## BaMoF6 (space group R-3)
PBEsol results
elastic stiffness coefficient c13: 25.30 GPa
elastic stiffness coefficient c33: 34.60 GPa
elastic stiffness coefficient c44: 30.61 GPa
largest local magnetic moment (spin contribution): 1.232 μ_B
ν (Hill average): 0.293
v_L (polycrystal): 3.773 km s⁻¹

## CsLiZrF6 (space group P312, No. 149)
PBEsol results
elastic stiffness coefficient c13: 14.41 GPa
elastic stiffness coefficient c33: 34.33 GPa
elastic stiffness coefficient c44: 10.36 GPa
ν (Hill average): 0.312
v_L (polycrystal): 3.271 km s⁻¹
transverse acoustic velocity v_T in polycrystalline form: 1.710 km s⁻¹

## CrPd2Au (space group P4/mmm, No. 123)
PBEsol results
elastic stiffness coefficient c13: 155.2 GPa
elastic stiffness coefficient c33: 252.7 GPa
elastic stiffness coefficient c44: 105.0 GPa
largest local magnetic moment (spin contribution): 3.158 μ_B
ν (Hill average): 0.316
v_L (polycrystal): 4.700 km s⁻¹

## Sr2TeH2 (space group I4/mmm, No. 139)
PBEsol results
elastic stiffness coefficient c13: 23.24 GPa
elastic stiffness coefficient c33: 53.56 GPa
elastic stiffness coefficient c44: 22.58 GPa
ν (Hill average): 0.246
v_L (polycrystal): 3.906 km s⁻¹
transverse acoustic velocity v_T in polycrystalline form: 2.267 km s⁻¹

## SrHN (space group I4mm, No. 107)
PBEsol results
elastic stiffness coefficient c13: 25.37 GPa
elastic stiffness coefficient c33: 134.9 GPa
elastic stiffness coefficient c44: 8.34 GPa
ν (Hill average): 0.322

## PdNi5 (space group P-3m1)
PBEsol results
elastic stiffness coefficient c13: 131.9 GPa
elastic stiffness coefficient c33: 395.8 GPa
elastic stiffness coefficient c44: 86.16 GPa
largest local magnetic moment (spin contribution): 0.706 μ_B
ν (Hill average): 0.307

## ScInAl2N4 (space group R-3m)
PBEsol results
elastic stiffness coefficient c13: 94.08 GPa
elastic stiffness coefficient c33: 492.1 GPa
elastic stiffness coefficient c44: 134.2 GPa
ν (Hill average): 0.232

## AlB2N2P (space group I-4m2, No. 119)
PBEsol results
elastic stiffness coefficient c13: 136.1 GPa
elastic stiffness coefficient c33: 396.3 GPa
elastic stiffness coefficient c44: 197.8 GPa
ν (Hill average): 0.195
Vickers hardness H_V from an empirical formula: 24.97 GPa

## MgPdGa (space group I4mm)
PBEsol results
elastic stiffness coefficient c13: 69.26 GPa
elastic stiffness coefficient c33: 107.8 GPa
elastic stiffness coefficient c44: 71.20 GPa
ν (Hill average): 0.306

## Mn5Fe2Ni3 (space group P4/mmm, No. 123)
PBEsol results
elastic stiffness coefficient c13: 158.0 GPa
elastic stiffness coefficient c33: 235.3 GPa
elastic stiffness coefficient c44: 134.3 GPa
largest local magnetic moment (spin contribution): 3.382 μ_B
ν (Hill average): 0.318

## FrK2F3 (space group P-3m1)
HSE12s results
elastic stiffness coefficient c13: 22.54 GPa
elastic stiffness coefficient c33: 45.47 GPa
elastic stiffness coefficient c44: 17.86 GPa
ν (Hill average): 0.290

## B5N4P (space group I-4m2)
GFN1-xTB (tight binding) results
elastic stiffness coefficient c13: 169.9 GPa
elastic stiffness coefficient c33: 612.6 GPa
elastic stiffness coefficient c44: 314.1 GPa
ν (Hill average): 0.165
Vickers hardness H_V from an empirical formula: 41.14 GPa